compound  symmetry  case  theory  remark  result
Ga₂AlBi₃  No. 25  -  DFT (r2SCAN)  without LO-TO splitting  maximum zone-center phonon frequency (no LO-TO splitting) 291 cm⁻¹
zinc iron selenide ZnFeSe$_2$  P$\bar{4}$m2  -  rVV10  not the ground state; without LO-TO splitting  maximum zone-center phonon frequency (no LO-TO splitting) 227 cm⁻¹
PbZn$_4$Te$_2$Se$_3$  Cm  -  hybrid DFT (HSE06)  -  formation energy from the elements -0.6 eV per atom
lanthanum scandium oxide La$_4$Sc$_2$O$_9$  P3m1  -  DFT (PBEsol)  -  ε$_s$ 30
tungsten molybdenum silicide WMoSi$_4$  P4/mmm  -  DFT (PBEsol)  -  phonon-induced electrical resistivity parallel to the basal plane at 300 K 15.69 micro-ohm cm; phonon-limited resistivity along the c axis at 300 K 10.75 micro-ohm cm; λ 0.093; electron mean free path (EMFP) at 300 K 38.10 nm
Sc$_3$Ir$_3$Rh$_3$Al$_2$Ga  Imm2  -  AM05  doubtful: it includes the strain energy of another functional's geometry  formation energy from the elements -1.0 eV per atom
intermetallic NbRuRhAl  P4mm  -  WC  -  density of electronic states g(E) within roughly 0.2 eV on either side of the Fermi level 0.652 states/eV per atom; avg. Fermi velocity v$_F$ 4.059 10⁵ m/s
lanthanum yttrium thallium telluride LaYTl$_2$Te$_4$  P2/m  -  BEEF-vdW  -  volume 38 Å³ per atom
intermetallic TaZr$_2$Mn  Immm  -  DFT (PBEsol)  -  bulk elastic modulus 147 GPa
cadmium indium aluminum telluride CdInAlTe$_4$  I$\bar{4}$  -  HLE17  -  hole eff. mass (directional harmonic avg.) 0.411 m_e
scandium aluminum nitride Sc$_5$AlN$_6$  Cmmm  -  PET-OMat-S (machine-learned potential)  without LO-TO splitting  maximum zone-center phonon frequency (no LO-TO splitting) 627 cm⁻¹
Sr$_2$LaSbO$_6$  C2/m  -  optB88-vdW  -  hole eff. mass (directional harmonic avg.) 1.902 m_e
Al$_2$AsP  P$\bar{4}$m2  -  PBEsol+D3(BJ)  -  largest normal-mode wavenumber at the simulation cell's Brillouin-zone center 428.2 cm⁻¹
intermetallic CaLaCuGa  F$\bar{4}$3m  -  hybrid DFT (HSE06)  -  lowest Γ-point phonon frequency excluding acoustic modes (imaginary reported as negative) 70.52 cm⁻¹
sodium gallium indium chloride NaGaIn$_2$Cl$_6$  R$\bar{3}$  -  PET-MAD-S 1.6 (machine-learned potential)  -  formation energy from the elements -1.3 eV per atom
yttrium nickel copper carbide Y$_2$NiCuC  P4/mmm  -  DFT (PBEsol)  -  volume 17 Å³ per atom
calcium zinc germanide CaZnGe$_2$  R$\bar{3}$m  -  AM05  -  density of electronic states g(E) within roughly 0.2 eV on either side of the Fermi level 0.473 states/eV per atom
SrCaNCl  R3m  -  hybrid DFT (HSE06)  -  calculated band-gap energy 3.1 eV
intermetallic Zn$_3$Pt$_6$CoNi$_2$  C2/m  -  MACE-MPA-0 (machine-learned potential)  -  G$_H$ 75.20 GPa; Hill Young's modulus E$_H$ 200.1 GPa; Poisson's ratio (Hill) 0.330; longitudinal acoustic velocity (polycrystalline average) 4.407 km s⁻¹; v$_t$ (polycrystal) 2.218 km s⁻¹; Θ$_D$ (elastic) 307.5 K
Fr3TeS  P-6  -  DFT (PBEsol)  -  hole eff. mass (directional harmonic avg.) 1.111 m_e; G$_H$ 6.13 GPa; Hill Young's modulus E$_H$ 16.02 GPa; elastic modulus C$_{11}$ 21.09 GPa; elastic modulus C$_{12}$ 10.53 GPa; elastic modulus C$_{13}$ 10.49 GPa
InGe$_2$NbO$_8$  I$\bar{4}$m2  -  DFT (PBEsol)  -  calculated minimum vertical band gap 3.240 eV
cesium rubidium telluride Cs$_5$Rb$_3$Te$_4$  Pm  -  r²SCAN+D3(BJ)  doubtful: it includes the strain energy of another functional's geometry  E$_{mix}$ (ref. Cs$_2$Te and Rb$_2$Te, both Pnma) 0.312 meV atom⁻¹
NaSr2InBr6  R3  -  DFT (r2SCAN)  -  ε$_s$ 9
copper indium gallium sulfide Cu$_2$InGaS$_4$  I$\bar{4}$  applied [001]–[110] shear of +5.4%  WC  -  strain energy 7.421 meV atom⁻¹; shear stress 2.208 GPa
intermetallic La$_2$AgCu  Fm$\bar{3}$m  -  DFT (PBEsol)  -  formation energy from the elements -0.1 eV per atom
zirconium titanium telluride ZrTiTe$_4$  P2/m  -  HSE06+D3(BJ)  without LO-TO splitting  maximum zone-center phonon frequency (no LO-TO splitting) 281 cm⁻¹
SiSn  R-3m  -  GFN1-xTB (tight binding)  without LO-TO splitting  maximum zone-center phonon frequency (no LO-TO splitting) 357 cm⁻¹
MgBi2HfO6  R3  -  TPSSh  -  calculated minimum vertical band gap 4.011 eV
Zr$_8$Se$_3$S  Imm2  -  HSEsol  -  density of electronic states g(E) within roughly 0.4 eV on either side of the Fermi level 0.408 states/eV per atom; E$_{mix}$ (ref. Zr$_2$S and Zr$_2$Se, both P63/mmc) 6.233 meV atom⁻¹
TiAgZnSn  P4mm  -  optB86b-vdW  -  calculated band-gap energy 0.0 eV
BaLaN4  C2  -  hybrid DFT (HSE06)  -  density of electronic states g(E) within roughly 0.2 eV on either side of the Fermi level 0.382 states/eV per atom
CoNiCuSn2  P3m1  -  r²SCAN-L  -  calculated band-gap energy 0.0 eV